Simulation summary

| crystal | space group | system | theory | result |
|---|---|---|---|---|
| BiGaIr2S6 | #11 | Mg_Ga center | r2SCAN with HSE06 band edges | acceptor level (0/1-) above Ev 0.04 eV; acceptor level (0/1-) below Ec 1.61 eV |
| CaAlSiN3(1 0 0) surface | #4 | AlN-terminated, with Ca beneath | DFT (r2SCAN) | empty surface state depth below EC 0.94 eV; mean in-plane tensile surface stress 1.9 N/m |
| PdGe0.75Si0.25 | #62 | chemically disordered alloy | DFT (r2SCAN) | mixing energy 3.0 meV per atom; alloy interaction parameter 0.032 eV per shared site; calculated density 8.82 g/cm³; excess volume relative to Vegard's law 0.1 % |
| BaGd2PdO5(0 0 1) surface | #127 | terminated by a half layer of O, with Gd2O beneath, from the bulk band edges | DFT (r2SCAN) | VBM depth below vacuum 6.00 eV |
| BaIn2As2 | #10 | - | r2SCAN+rVV10 | nearest-neighbour bond length d(In–As) 2.68 Å; nearest-neighbour bond length d(Ba–As) 3.21 Å |
| Cu2ZnGeTe4(1 0 1) surface | #82 | terminated by a half layer of Cu, with Te and Zn beneath | r2SCAN+rVV10 | vacuum work function 3.98 eV |
| diamond cubic Si | #227 | Au_Si-Al_Si complex | DFT (r2SCAN) | E_bind for Al_Si¹⁻ + Au_Si¹⁺ ⇌ (Al_Si–Au_Si)⁰ (energy cost of separating the pair) 1.03 eV; E_bind for Al_Si¹⁻ + Au_Si⁰ ⇌ (Al_Si–Au_Si)¹⁻ (energy cost of separating the pair) 0.69 eV; E_bind for Al_Si¹⁻ + Au_Si¹⁻ ⇌ (Al_Si–Au_Si)²⁻ (energy cost of separating the pair) 0.40 eV |
| ordered Hf0.2Zr0.8Zn(0 0 1) surface | #123 | Zn-terminated, with Zr, Zn, Zr, Zn and Hf beneath | DFT (r2SCAN) | vacuum work function 4.20 eV |